Ca2CrN3 (P-1) | r²SCAN + SOC (remark: The undoped crystal's own electrons and holes change the coefficient by 10 μV/K or more up to 10¹⁹ per cm³ at 900 K, and the second set's often at heavier doping and lower temperature too. Those values, of which some even have their sign reversed, hang on the gap, and on giving electrons and holes the same relaxation time. r2SCAN usually makes a gap too narrow. HSE06 gives these bands a gap of 2.04 eV) | undoped thermopower at 600 K with ∇T along the direction of best electrical conduction -635 μV K⁻¹ | undoped thermopower at 900 K with ∇T along the direction of best electrical conduction -485 μV K⁻¹ | intrinsic Seebeck coefficient along the second most conductive axis at 600 K -107 μV K⁻¹ | intrinsic Seebeck coefficient along the second most conductive axis at 900 K -107 μV K⁻¹ | 600 K undoped thermopower along the axis of third-highest σ -133 μV K⁻¹ | 900 K undoped thermopower along the axis of third-highest σ -195 μV K⁻¹
Sr₆YAlB₆O₁₈ (R3̄, #148) | DFT (r2SCAN) | percent expansion of the a axis for 1% volume expansion 0.40 | relative change in cell parameter c (%) for a relative volume change of 1% 0.20
BaGa4Sb2O12 (I4/m) | hybrid DFT (HSE06) | clamped-ion dielectric permittivity ε(∞) 3.54 | refr. index 1.88 | Δn 0.060 | R (below E_g) 0.094 | clamped-ion polarisability 25.1 Å³ per formula unit
Ca5Sb2Te2 (Cmce) | r²SCAN+rVV10 | specific heat c_v at 298 K 0.309 J/(g K)